Calculated properties

With HSE12s, we obtain for Pt3Cu4Sn intermetallic in C2/m (on the lattice of Pt3Pd4Sn) a computed band gap Eg of 0.00 eV.
Calculations on W2CrMn intermetallic in Fm-3m with SCAN+rVV10 yield a DOS within ~0.2 eV of EF of 0.680 states/eV per atom and a mean Fermi speed of 3.884 10⁵ m/s.
With DFT-r2SCAN, we obtain for C18H8N4O2 in C2/m (at 4 GPa) (remark: doubtful) an average electron effective mass of 1.57 m₀.
Calculations on CsCuBr2 (cesium copper bromide) in P4/nmm with DFT-HSE06 yield a computed Eg (direct) of 3.150 eV and a directional harmonic mean hole mass ⟨1/mh*⟩⁻¹ of 1.067 m₀.